crystal & method & interface energy [J/m²] \\
\hline
W/GaP(110) metal-semiconductor junction & r²SCAN & 1.73 \\
Mg on In2AsP(110) & r²SCAN & -0.57 \\